Task: estimate the r2SCAN result for VPd2Cu2 (space group C2/m).
Answer: principal component of the electric field gradient at the vanadium site -2.69 ×10²¹ V/m², asymmetry parameter η of the V EFG tensor 0.58, absolute value of eQV_zz/h at the vanadium nucleus 3.39 MHz, highest ν_NQR(V) 0.701 MHz, principal component of the electric field gradient at the palladium site -5.08 ×10²¹ V/m² and asymmetry parameter η of the Pd EFG tensor 0.07

Task: estimate the r2SCAN result for BiInAu2 (space group Pm).
Answer: DOS at EF 0.38 per eV per atom